the gas-phase dissociative ionization e⁻ + SeCl(SMe) → SeCl + SMe⁺ (rearranged) + 2 e⁻ was studied in ωB97M-V//ωB97X-D3(BJ) (remark: not checked against measurements), where its thermodynamic threshold energy at 0 K equals 10.25 eV.